Q: What does hybrid DFT (HSE06) give for TaNb3P4 (space group C2) (remark: doubtful: it includes the strain energy of another functional's geometry)?
A: The formation energy referenced to the I41md phases of NbP and TaP is -0.809 meV atom⁻¹.